Sc2InGaO6 (R32), R32 order with 100% unlike pairs by PBE (remark: doubtful) => directionally averaged hole effective mass (harmonic mean) 2.190 m₀
ordered In0.5Al0.5N (Cm, No. 8) by PBEsol => bulk modulus B_0 164 GPa
ordered In0.5GaAl0.5O3 (Cm, No. 8), (001) plane strained biaxially by -1.6% by PBE+D4 (remark: doubtful) => directionally averaged hole effective mass (harmonic mean) 4.936 m₀
wurtzite cadmium monosulfide, (0001) plane strained biaxially by -0.8% by HSE06@PBE => calculated minimum direct energy gap 1.983 eV; vs experimental value: unstrained CdS (wurtzite, P63mc): band gap = 2.42 eV (at Γ)
ReW3S4Se4 (P3m1, No. 156), under 4 GPa by PBE+D3(BJ) => lattice constant a 3.162 angstrom, lattice constant c 24.06 angstrom, crystal density 9.421 g/cm³, mean nearest-neighbour distance 2.444 angstrom
hcp osmium, under 2.5 GPa by PBE => density of states N(E) averaged over approximately E_F ± 0.2 eV 0.585 states/eV per atom, avg. Fermi velocity v_F 8.052 10⁵ m/s
Fe4Ag3NaF12 (Pm, No. 6) by PBE+U => volume per atom 13.4 Å³ per atom
Co6PtFe (Cmcm, No. 63) by PBEsol => density of states N(E) averaged over approximately E_F ± 0.4 eV 1.182 states/eV per atom, spin polarisation near the Fermi level -51.93 %, maximum local spin moment 2.588 μB
SnSi3O8 (Immm) by MACE-MPA-0 (machine-learned potential) => minimum optical phonon frequency ω_min at the Γ point (imaginary modes negative) 26.76 cm-1
Sn3Si4Ge7 (R3m), +0.5% biaxial strain in the (0001) plane by CHGNet 0.3.0 (machine-learned potential) (remark: doubtful: it relaxed to a cell whose proportions differ from the given one's by over 8%) => elastic strain energy 0.275 meV per atom, avg. in-plane stress (+ = tension) 0.230 GPa
NiZrSi2 (Pmn21, No. 31), (100) plane strained biaxially by -1.5% by SevenNet-0 (machine-learned potential) => elastic strain energy 3.529 meV per atom, avg. in-plane stress (+ = tension) -2.800 GPa
Sn5Si7 (P3m1), +1.6% biaxial strain in the (10-10) plane by HSE06 => calculated minimum direct energy gap 0.292 eV